Crystal  Symmetry  System  Functional  Remark  Result
zinc-blende GaAs  F-43m  Au on Ga's site, charge +1, spin 3/2, about C3v symmetry, nucleus: As with 3 Ga at 2.45 to 2.46 Å and 1 Au at 2.52 Å, 2.52 Å from the atom with the most spin, mean of 3 alike  r2SCAN on HSE06 geometries  the ground state is unsure; rough, as it's sensitive to the k-mesh  quadrupole coupling eQVzz/h of ⁷⁵As 34.9 MHz
GaN  -  (As_N–Zn_Ga) defect complex, charge 0, spin 1/2, about Cs symmetry, nucleus: As with 3 Ga at 2.28 to 2.29 Å and 1 Zn at 2.37 Å, part of the defect and with the most spin  DD-PBE0 on HSE06 geometries  -  quadrupole coupling eQVzz/h of ⁷⁵As 212 MHz; net spin on the atom (in its Voronoi cell) 0.456 electrons